PBEsol predicts that rubidium sodium palladium carbide (RbNaPdC2) [P3m1, trigonal] has a shear modulus (Hill average) of 12.35 GPa, a Young's modulus (Hill average) of 33.51 GPa, an elastic constant C11 of 33.54 GPa, an elastic constant C12 of 22.42 GPa and an elastic constant C13 of 14.26 GPa.
PBEsol predicts that potassium lithium zinc selenide (KLiZnSe2) [I-4m2, tetragonal] has a shear modulus (Hill average) of 15.45 GPa, a Young's modulus (Hill average) of 39.32 GPa, an elastic constant C11 of 71.55 GPa, an elastic constant C12 of 8.78 GPa and an elastic constant C13 of 13.77 GPa.
PET-OMat-S (machine-learned potential) predicts that IrCo3GeSi3 [R3, rhombohedral] has a shear modulus (Hill average) of 83.86 GPa, a Young's modulus (Hill average) of 220.9 GPa, an elastic constant C11 of 309.4 GPa, an elastic constant C12 of 146.7 GPa, an elastic constant C13 of 137.0 GPa and an elastic constant C33 of 352.4 GPa.
PBEsol gives CsYTe2 [R3m] a shear modulus (Hill average) of 16.49 GPa, a Young's modulus (Hill average) of 41.70 GPa, an elastic constant C11 of 47.57 GPa, an elastic constant C12 of 18.67 GPa and an elastic constant C13 of 18.69 GPa.